| Crystal | Space group | Functional | Result |
|---|---|---|---|
| K₂SnBi | Pbcm | r2SCAN+rVV10 | plasma frequency 2.17 eV; rms Fermi velocity 5.90 ×10⁵ m/s; resistivity times mean free path 82.1 ×10⁻¹⁶ Ω m²; lowest plasma frequency 0.59 eV; highest plasma frequency 3.65 eV; resistivity times mean free path along best axis 32.9 ×10⁻¹⁶ Ω m² |
| TiCu₃Zn₄ | P4/mmm | r²SCAN | plasma frequency 4.27 eV; rms Fermi velocity 5.13 ×10⁵ m/s; resistivity times mean free path 15.7 ×10⁻¹⁶ Ω m²; lowest plasma frequency 2.63 eV; highest plasma frequency 4.89 eV; resistivity times mean free path along best axis 12.4 ×10⁻¹⁶ Ω m² |
| Fe7PtN2 | Fm-3m | r²SCAN | plasma frequency 2.69 eV; rms Fermi velocity 2.77 ×10⁵ m/s; resistivity times mean free path 24.5 ×10⁻¹⁶ Ω m²; spin polarisation of current 60 % |
| AgPd₂Te₂ | C2/m | r²SCAN | plasma frequency 5.19 eV; rms Fermi velocity 5.59 ×10⁵ m/s; resistivity times mean free path 11.3 ×10⁻¹⁶ Ω m²; lowest plasma frequency 5.01 eV; highest plasma frequency 5.52 eV; resistivity times mean free path along best axis 11.2 ×10⁻¹⁶ Ω m² |